Calculated properties

We ran r²SCAN on a Ga atom (bonded to 5 O; 3.50 Å from the defect) at interstitial H (charge -1; as H on metal; nearest metals Zn at 1.8 Å, In at 2.0 Å, In at 2.1 Å, Zn at 3.2 Å and In at 3.3 Å) in amorphous multicomponent oxide with In, Ga and Zn cations in a mole ratio of 10:1:1 (remark: such values missed their lab check; a learned potential made the glass; usually not the lowest form at this charge) and found that its quadrupole coupling C_Q of ⁷¹Ga is 21.5 MHz and its field-gradient asymmetry η is 0.24.

We ran ωB97X-D3(BJ) on the saddle point for the gas-phase MoO₂Cl₂ + H → MoO₂Cl + HCl abstraction reaction (doublet path) and found that its Mo-Cl distance (breaking bond) is 2.29 Å, its Mo-Cl Mayer bond order (breaking bond) is 0.94, its H-Cl distance (forming bond) is 2.32 Å and its H-Cl Mayer bond order (forming bond) is 0.09.

When an O vacancy occupied by a single H atom in a-Ga₂O₃ (charge 0, with H bonded to Ga at 1.58 Å, and 2.79 Å from the nearest O) is calculated with r²SCAN (remark: a learned potential made the glass), the Bader charge of H is -0.38 e.

We ran HISS on oxygen vacancy (V_O) in amorphous gallium zinc oxide with Ga:Zn = 1:1 (mean over sites) (remark: a learned potential made the glass; not checked against measurements) and found that its transition level below conduction band (+2/0) is 0.73 eV, its transition level below conduction band (+2/0, after any downhill hop at each charge) is 0.50 eV and its transition level below conduction band (+2/0, with both charges kept at one site) is 0.98 eV.

We ran optB88-vdW//rev-vdW-DF2 on SiH₃I(ads) on Ti₅Si₃(0001) with Si/Ti termination (remark: the same calculation in rev-vdW-DF2 missed its lab check on binding energies; the program warned about an electronic state; an adsorbate has partly split) and found that its harmonic free energy of adsorption at 10 Pa (200 °C) is -1.52 eV, its harmonic free energy of adsorption at 10 Pa (300 °C) is -1.26 eV and its harmonic free energy of adsorption at 10 Pa (400 °C) is -1.00 eV.

We ran r²SCAN on an extra Mg atom in amorphous SiO2 of ordinary density, built by bond switching (charge +2, mean over cells' lowest sites) (remark: this method missed its lab check; the glass is a bond-switching model) and found that its distance from Mg to its nearest atom is 2.03 Å.

We ran binary-encounter-Bethe (BEB) theory on Hartree-Fock orbitals with an ωB97M-V threshold on gaseous PMe2(OtBu) (name: (tert-butoxy)dimethylphosphine) (remark: not checked against measurements) and found that its total electron-impact ionization cross section at 10 eV is 0.416 Å², its total electron-impact ionization cross section at 12 eV is 0.931 Å², its total electron-impact ionization cross section at 15 eV is 2.34 Å², its total electron-impact ionization cross section at 20 eV is 6.82 Å², its total electron-impact ionization cross section at 30 eV is 13.7 Å² and its total electron-impact ionization cross section at 50 eV is 19.6 Å².

We ran optB88-vdW//rev-vdW-DF2 on AlClI₂* ⟶ AlI₂* + Cl* at the Al-terminated (110) facet of γ-phase TiAl (remark: the same calculation in rev-vdW-DF2 missed its lab check) and found that its activation barrier from the adsorbed reactant is 0.15 eV and its energy of the transition state relative to the gas-phase reactant is -2.06 eV.

When a C atom (in a molecule with no bond to the surface; bonded to 2 H, O and C; one of 3 alike) of intact adsorbed (3-aminopropyl)triethoxysilane on (101) surface of α-cristobalite SiO₂ with a single-silanol density of 4.9 nm⁻² (coverage 0.61 per nm²) is calculated with HSE06 ΔSCF on r²SCAN+rVV10 geometries (remark: its lab check passed, but had no case like this), the core-level C 1s binding energy (from the vacuum level of the adsorbate-free surface, calibrated to one measured line) is 292.29 eV.

When tetrakis(ethylmethylamido)hafnium adsorbed on a full inhibitor layer of butanal (bound by butanal → C4H8O*; 0.9 per nm²) on NH₂/NH-terminated amorphous Si₃N₄ (4.3 NH₂/nm², 4.3 NH/nm²) (1.16 nm² cell, gas at 10 Pa) is calculated with transition-state theory on r²SCAN+rVV10 (remark: not checked against measurements; crowded by its periodic images; one patch of a glass that a learned potential made; the slab has a lower form; with estimated vibrations), the log10 of the equilibrium fractional coverage by the intact molecule, ignoring reactions (250 °C) is -4.9.

We ran HSE on substitutional Nb at the Mo site in a freestanding 2H-MoS₂ monolayer under a compressive biaxial strain of 2% (remark: a lower bound, as the guest's own compounds aren't counted; not checked against measurements) and found that its formation energy when neutral (Mo-rich, with Nb from bcc Nb) is -0.09 eV and its formation energy when neutral (S-rich, with Nb from bcc Nb) is -2.97 eV.

We ran rev-vdW-DF2 on an isolated W atom on 2×1-reconstructed Si(100) with each dimer atom capped by one H (including any reaction with the surface) (remark: the same calculation in r2SCAN+rVV10 missed its lab check; an atom lies within the surface; it reacts with the surface, and a lower structure may well be missing) and found that its binding energy against the free atom (positive if bound) is 4.53 eV.

When Ir(CH2CHCH2)3 adsorbed on Al/Ir-terminated IrAl(110) precovered with 2.8 CH2CHCH2 per nm² (1.79 nm² cell) is calculated with rev-vdW-DF2 (remark: this method missed its lab check on clean surfaces), the adsorption energy (negative if bound) is -0.63 eV.

We ran transition-state theory on r²SCAN+rVV10 on the reaction TiCl4 → TiCl3* + Cl* on clean (0001) surface of cobalt (0.84 nm² cell, gas at 10 Pa) (remark: this method missed its lab check on sticking probabilities; the product can fall back, so it assumes a further step that takes 1 s) and found that its log10 of the net rate per site in s⁻¹, ignoring competing reactions (150 °C) is 0.8, its log10 of the net rate per site in s⁻¹, ignoring competing reactions (250 °C) is 0.8, its log10 of the net rate per site in s⁻¹, ignoring competing reactions (350 °C) is 0.7 and its log10 of the net rate per site in s⁻¹, ignoring competing reactions (450 °C) is 0.7.

When the reaction O-H* + butanal → O-(butanal·H)* on amorphous WO₃ with 4.1 OH/nm² (model of the native oxide on W) (1.46 nm² cell, gas at 10 Pa) is calculated with transition-state theory on ωB97M-V//r²SCAN+rVV10 (remark: r2SCAN+rVV10 missed its lab check on sticking probabilities; one patch of a glass that a learned potential made), the Arrhenius activation energy of the reaction from the adsorbed state (250 °C) is 0.67 eV, the log10 of the rate constant of the reaction from the adsorbed state in s⁻¹ (250 °C) is 5.3, the log10 of the reverse rate constant in s⁻¹ (250 °C) is 11.0 and the log10 of the forward rate per site in s⁻¹, ignoring the reverse reaction (250 °C) is 1.4.

We ran ωB97M-V/SMD//B3LYP-D4 with no outer waters on [Mo(OH)₄(H₂O)₂]⁰(aq) (distorted octahedral, triplet) and found that its lowest Wiberg bond order from Mo to hydroxide is 0.67, its highest Wiberg bond order from Mo to hydroxide is 0.83, its lowest Wiberg bond order from Mo to water is 0.21 and its highest Wiberg bond order from Mo to water is 0.25.

When an O atom (bonded to Ru, and to Ti of the surface; one of 4 alike) of intact adsorbed RuO4 on clean TiN(100) surface (coverage 0.86 per nm²) is calculated with r²SCAN on r²SCAN+rVV10 geometries (remark: partly dissociated, with a bond stretched by over 18%), the Bader charge of O (ground state) is -0.95 e, the Bader charge of O (with the core hole, counting its charge) is -0.66 e and the adsorbate's gain of Bader electrons with the core hole (which overstates the charge transfer) is 0.80.

When Heusler Cu₂ZrAl (space group Fm3̄m) (r2SCAN structure) is calculated with r²SCAN + spin-orbit coupling + Boltzmann transport with a constant mean free path (remark: the same calculation in r2SCAN missed its lab check), the apparent carrier density from the size of the mean Hall coefficient at 295 K is 3.08 ×10²² cm⁻³ and the Hall mobility at 295 K per nm of mean free path is 1.64 cm²/(V s).

When Pca2₁ ZrO₂ with 3.12% Mg on cation sites, compensated by vacancies on 1.56% of O sites ((111) film at -2% biaxial strain, one quasi-random Zr31MgO63 cell) is calculated with r²SCAN (remark: not checked against measurements), the lattice constant a is 5.232 Å, the lattice constant b is 5.042 Å and the lattice constant c is 5.075 Å.

When SiI₄/CoSi₂(111), clean surface, Si-Co-Si trilayer termination (coverage 0.91 per nm², intact) is calculated with r²SCAN+rVV10 (remark: not checked against measurements; at best metastable, as a reacted form is lower in r2SCAN+rVV10), the adsorption energy (negative if bound) is -1.63 eV.

We ran PBE0-D3(BJ)//ωB97X-D3(BJ) on the gas-phase dissociative electron attachment e⁻ + SiCpMe2 → SiMe2⁻ + Cp (remark: not checked against measurements) and found that its thermochemical threshold energy at 0 K is 1.61 eV.

We ran CCSD(T)//ωB97X-D3(BJ) on the gas-phase dissociation V(O)Me2 → VMe2 + O (remark: not checked against measurements; some of this molecule's thresholds have a large triples correction) and found that its bond dissociation energy at 0 K is 6.87 eV.

We ran r²SCAN with a full core hole on an O atom (neighbours Ga at 1.82 Å (which has 4 O), In at 2.13 Å (5 O), In at 2.22 Å (5 O)) in low-density amorphous structure of InGaZnO₄ at 4.75 grams per cubic centimetre (defect-free, quenched sample 2, 1 eV broadening, energy scale calibrated to ZnO's measured peak) (remark: not checked against measurements; a learned potential made the glass) and found that its peak cross-section of the O K-edge absorption (1st of 3 peaks) is 1.05 Mb, its peak cross-section of the O K-edge absorption (2nd of 3 peaks) is 0.84 Mb and its peak cross-section of the O K-edge absorption (3rd of 3 peaks) is 0.41 Mb.

When a 2-atom Co cluster on graphene (lowest form found, unreacted with the surface) is calculated with GGA-PBEsol (remark: the same calculation in r2SCAN+rVV10 missed its lab check), the binding energy per atom against isolated adatoms (positive if bound) is 0.65 eV, the energy to detach one atom as an isolated adatom is 1.30 eV, the energy per atom relative to the bulk metal is 3.41 eV and the binding energy per atom against free atoms (positive if bound) is 2.41 eV.